{"compound": "FeB4 on BAs(001)", "method": "r²SCAN with HSE06 band edges", "remark": "this method failed its lab check", "electron Schottky barrier [eV]": 1.17, "hole Schottky barrier [eV]": 0.59}
{"compound": "wolframite-type ZnWO4 (010)/Cu (001) interface", "method": "r²SCAN+rVV10 with HSE06 band edges", "electron Schottky barrier [eV]": 0.56}
{"compound": "ZrxTi1−xO2 (x = 0.6)/GaN stack", "method": "r²SCAN with hybrid band edges", "remark": "a learned potential made the glass; this method failed a lab check: barrier for electrons", "electron injection barrier [eV]": 0.806}
{"compound": "LaZn/AlGaN2 (000-1)", "method": "r²SCAN with HSE06 band edges", "remark": "this method failed its lab check", "electron Schottky barrier [eV]": 2.27, "hole Schottky barrier [eV]": 1.91}